* LuGeSe3 in P21/c, (010) surface: r2SCAN+rVV10 surface energy 0.42 J/m2
* Y₂BeTe₄ in No. 62: r2SCAN+rVV10 shear modulus 21 GPa, Young's modulus 54 GPa
* β-niobium subnitride in No. 162, dilute limit of Ga doping: r2SCAN heat of solution of Ga on Nb's site 1.82 eV, heat of solution of Ga on Nb's site at saturation 2.27 eV, change of volume by one atom of Ga on Nb's site -0.2 Å³, binding energy of Ga on Nb's site with a vacancy 1.07 eV
* tin monotelluride in No. 148: r2SCAN+rVV10 density 4.59 g/cm³, energy above competing phases 171 meV/atom, cohesive energy 3.10 eV/atom; vs experimental value: SnTe (Fm-3m): density = 6.45 g/cm³ (298 K), cohesive energy = 568 kJ/mol (heats of formation)
* manganese(II) aluminate spinel in No. 227: r2SCAN+U net magnetic moment 0.00 μB/atom
* Cu3PO4 in Pmn21, (011) surface: r2SCAN+U+rVV10 surface energy 0.83 J/m2
* InZr₄N₅ in No. 166: r2SCAN density 6.53 g/cm³, cohesive energy 6.45 eV/atom, states at Fermi level 0.187 per eV per atom
* Pd₅IrTe₄ in No. 5: r2SCAN density 9.64 g/cm³, cohesive energy 3.99 eV/atom, states at Fermi level 0.37 per eV per atom
* AgGaSi₃H₂Cl₃ in No. 2: HSE06 complexity factor of the holes in HSE06 3.7, hole mass in HSE06, in the lightest direction 0.30 mₑ, least vertical distance from the holes' band to the next, near its edge, in HSE06 0.04 eV, assured complexity factor of the holes in HSE06 3.7, assured density-of-states mass of the holes in HSE06 1.27 mₑ
* cubic barium zirconium oxide in No. 221: the study of doping limits (r2SCAN, against HSE06's band edges) p-type doping limit above the valence-band top 0.88 eV
* Fe₅Pt₄Au in No. 83: r2SCAN bulk modulus 205 GPa
* Rh₂In₂Sn in No. 11: r2SCAN density 9.61 g/cm³, energy above competing phases 14 meV/atom, cohesive energy 4.26 eV/atom, states at Fermi level 0.41 per eV per atom